Simulation summary

crystal  symmetry  system  theory  result
YWO4  Cmmm, #65  -3% equibiaxial strain in (001)  LAK  density of electronic states g(E) within roughly 0.2 eV on either side of the Fermi level 0.407 states/eV per atom
SrNiSO6  P312, #149  -  HISS+SOC  elastic stiffness c33 201.4 GPa; elastic stiffness c44 55.32 GPa; VRH Poisson's ratio 0.279; v_L (polycrystal) 7.412 km s⁻¹; polycrystalline shear wave velocity 4.104 km s⁻¹; Debye temperature from elastic wave velocities 610.1 K
YZn2Al2  Fmmm, #69  -  LDA  density of electronic states g(E) within roughly 0.4 eV on either side of the Fermi level 0.269 states/eV per atom
Ag2GeTe2O  Cmc21, #36  -  HSEsol  mean atomic volume 25.4 A^3/atom